Calculated properties

With HSE06, we obtain for YLuTa2O8 (I-4) a median photon energy of the optical transitions of 10.82 eV.